DFT results

When tetragonal Al1 In1 N2 in P-4m2, no. 115 is calculated with SevenNet-l3i5 (machine-learned potential), the polycrystalline shear modulus in the Voigt-Reuss-Hill approximation is 76.05 GPa, the E_VRH is 196.3 GPa, the formation energy referenced to the F-43m phases of InN and AlN is 57.25 meV per atom, the ν_VRH is 0.290, the longitudinal sound speed in the polycrystalline material is 6.918 km/s and the transverse acoustic velocity vT in polycrystalline form is 3.759 km/s.